* tetragonal AgZnGaSe3 (I-42d, no. 122): r²SCAN magnetization M 0.00 μ_B/atom
* TaV2C2 (R-3m): PBEsol magnetization M 0.00 μ_B/atom
* C14 MgCo2: r²SCAN magnetization M 1.07 μ_B/atom
* CuBeGaSe3 (Cm): r²SCAN magnetization M 0.00 μ_B/atom
* orthorhombic CsLuCdTe3 (Cmcm, no. 63): HSE06 magnetization M 0.00 μ_B/atom
* rhombohedral Bi (R-3m, no. 166): r2SCAN+D4 magnetization M 0.00 μ_B/atom
* Ba7Mg2Mn3V2O20 (R-3m): r2SCAN+U magnetization M 0.00 μ_B/atom
* LaAu (Cmcm): r2SCAN+rVV10 magnetization M 0.00 μ_B/atom
* V7Ge (Im-3m): r²SCAN magnetization M 0.00 μ_B/atom
* Ba3Bi4 (Fdd2): r2SCAN+rVV10 magnetization M 0.00 μ_B/atom
* orthorhombic CaRhCu (Pnma, no. 62): r2SCAN+rVV10 magnetization M 0.00 μ_B/atom
* Sr3MgGe2O8 (C2/c): r²SCAN magnetization M 0.00 μ_B/atom